Simulation summary

When a C atom (bonded to H, 2 C and Pt; one of 4 alike) of gaseous (1,5-cyclooctadiene)dimethylplatinum (PtMe2(cod)) (isolated molecule) is calculated with r²SCAN on r²SCAN+rVV10 geometries, the Bader charge of C (ground state) is -0.05 e, the Bader charge of C (with the core hole, counting its charge) is -1.17 e and the range of the initial-state C 1s shifts over the like atoms (highest less lowest) is 0.06 eV.
We ran r²SCAN on r²SCAN+rVV10 geometries on a C atom (bonded to 3 H and C; one of 2 alike) of intact adsorbed acetone on clean (111) surface of iridium (adsorption density 0.98 nm⁻²) and found that its Bader charge of C (ground state) is -0.07 e, its Bader charge of C (with the core hole, counting its charge) is -1.14 e, its adsorbate's gain of Bader electrons with the core hole (which overstates the charge transfer) is 0.49 and its range of the initial-state C 1s shifts over the like atoms (highest less lowest) is 0.19 eV.